Computed values

B20 NiSi [P213, no. 198]; HSE06; DOS near EF (about ±0.2 eV): 0.227 states/eV per atom
SnFeRuZr [P42/mmc, no. 131]; r2SCAN; relative energy E_rel (reference: F-43m ordering): 7.038 meV/atom
Pd2NpSi2 [I4/mmm, no. 139]; PBEsol (remark: not the ground state); DOS near EF (about ±0.2 eV): 1.830 states/eV per atom; spin polarization around the Fermi energy: 61.77 %; isotropic shear modulus μ (Hill approximation): 53.40 GPa; Young's modulus E in the Hill approximation: 143.2 GPa; c11: 193.1 GPa; c12: 105.7 GPa
PtPdMnO6 [P-31c, no. 163]; HSE06; theoretical bandgap energy: 2.39 eV